Computed values

Cu3Si [P63/mmc] by r2SCAN → mean Bader atomic volume of copper 12.3 Å^3, mean Bader atomic volume of silicon 13.0 Å^3
TiRu6Ga5 [Cmmm] by r2SCAN → mean Bader atomic volume of titanium 8.8 Å^3, mean Bader atomic volume of ruthenium 16.5 Å^3, mean Bader atomic volume of gallium 11.1 Å^3
K2CdCrCl6 [P21/c] by r2SCAN+U+rVV10 → mean Bader atomic volume of potassium 20.5 Å^3, mean Bader atomic volume of cadmium 16.0 Å^3, mean Bader atomic volume of chromium 11.5 Å^3, mean Bader atomic volume of chlorine 30.3 Å^3
Mg2In2Bi [P4/mbm, No. 127] by r2SCAN+rVV10 → mean Bader atomic volume of magnesium 8.5 Å^3, mean Bader atomic volume of indium 35.3 Å^3, mean Bader atomic volume of bismuth 36.7 Å^3
CaZn11 [I41/amd] by r2SCAN → mean Bader atomic volume of calcium 14.3 Å^3, mean Bader atomic volume of zinc 15.6 Å^3
LaPd7P2 [I4/mmm, No. 139] by r2SCAN → mean Bader atomic volume of lanthanum 18.0 Å^3, mean Bader atomic volume of palladium 17.4 Å^3, mean Bader atomic volume of phosphorus 13.5 Å^3
HfRhIrGa [I-4m2, No. 119] by r2SCAN → mean Bader atomic volume of hafnium 11.7 Å^3, mean Bader atomic volume of rhodium 17.3 Å^3, mean Bader atomic volume of iridium 20.5 Å^3, mean Bader atomic volume of gallium 12.2 Å^3
Mg3Ag2Zn2P4 [P-3m1, No. 164] by r2SCAN → mean Bader atomic volume of magnesium 6.4 Å^3, mean Bader atomic volume of silver 20.7 Å^3, mean Bader atomic volume of zinc 14.4 Å^3, mean Bader atomic volume of phosphorus 27.2 Å^3
Y3Pd3Ga [C2/m, No. 12] by r2SCAN → mean Bader atomic volume of yttrium 16.4 Å^3, mean Bader atomic volume of palladium 27.1 Å^3, mean Bader atomic volume of gallium 19.1 Å^3
Ca2NiIr3Si4 [P-4m2, No. 115] by r2SCAN → mean Bader atomic volume of calcium 12.4 Å^3, mean Bader atomic volume of nickel 14.1 Å^3, mean Bader atomic volume of iridium 25.9 Å^3, mean Bader atomic volume of silicon 11.9 Å^3
Rb2OsCl6 [I4/mmm, No. 139] by r2SCAN+rVV10 → mean Bader atomic volume of rubidium 26.3 Å^3, mean Bader atomic volume of osmium 13.6 Å^3, mean Bader atomic volume of chlorine 28.5 Å^3
Y4SnC2S [P-6m2, No. 187] by r2SCAN → mean Bader atomic volume of yttrium 15.1 Å^3, mean Bader atomic volume of tin 38.8 Å^3, mean Bader atomic volume of carbon 20.8 Å^3, mean Bader atomic volume of sulfur 26.7 Å^3
SrCaMnWO6 [F-43m, No. 216] by r2SCAN+U → mean Bader atomic volume of strontium 16.4 Å^3, mean Bader atomic volume of calcium 13.4 Å^3, mean Bader atomic volume of manganese 8.7 Å^3, mean Bader atomic volume of tungsten 8.2 Å^3, mean Bader atomic volume of oxygen 13.6 Å^3
Cs2KHfOF5 [I4mm, No. 107] by r2SCAN → mean Bader atomic volume of cesium 35.2 Å^3, mean Bader atomic volume of potassium 18.4 Å^3, mean Bader atomic volume of hafnium 10.1 Å^3, mean Bader atomic volume of oxygen 18.9 Å^3, mean Bader atomic volume of fluorine 16.3 Å^3
Cu2Zn [Cmcm, No. 63] by r2SCAN → mean Bader atomic volume of copper 12.1 Å^3, mean Bader atomic volume of zinc 11.9 Å^3
α-BaZn2As2 [Pnma, No. 62] by r2SCAN → mean Bader atomic volume of barium 26.5 Å^3, mean Bader atomic volume of zinc 15.6 Å^3, mean Bader atomic volume of arsenic 29.0 Å^3
MgRh3Ir2 [C2/m, No. 12] by r2SCAN → mean Bader atomic volume of magnesium 5.0 Å^3, mean Bader atomic volume of rhodium 15.9 Å^3, mean Bader atomic volume of iridium 16.1 Å^3
C11H13BrN2O [P21, No. 4] by r2SCAN+rVV10 → mean Bader atomic volume of carbon 9.6 Å^3, mean Bader atomic volume of hydrogen 6.1 Å^3, mean Bader atomic volume of oxygen 18.0 Å^3, mean Bader atomic volume of nitrogen 13.8 Å^3, mean Bader atomic volume of bromine 35.5 Å^3
TiNbPd2 [Pmmm, No. 47] by r2SCAN → mean Bader atomic volume of titanium 10.7 Å^3, mean Bader atomic volume of niobium 14.8 Å^3, mean Bader atomic volume of palladium 18.7 Å^3
TiAg9 [C2/m, No. 12] by r2SCAN → mean Bader atomic volume of titanium 11.6 Å^3, mean Bader atomic volume of silver 17.8 Å^3
Ca2Ni4ZnGe3 [P-4m2, No. 115] by r2SCAN → mean Bader atomic volume of calcium 13.0 Å^3, mean Bader atomic volume of nickel 15.6 Å^3, mean Bader atomic volume of zinc 15.0 Å^3, mean Bader atomic volume of germanium 19.2 Å^3
K2HgPt(CN)6·2H2O [P21/c, No. 14] by r2SCAN+rVV10 → mean Bader atomic volume of hydrogen 2.3 Å^3
C12H13N3S [P-1, No. 2] by r2SCAN+rVV10 → mean Bader atomic volume of carbon 10.6 Å^3, mean Bader atomic volume of hydrogen 6.2 Å^3, mean Bader atomic volume of nitrogen 12.9 Å^3, mean Bader atomic volume of sulfur 26.2 Å^3
YZrZn4 [Pmmm, No. 47] by r2SCAN → mean Bader atomic volume of yttrium 15.8 Å^3, mean Bader atomic volume of zirconium 16.6 Å^3, mean Bader atomic volume of zinc 19.4 Å^3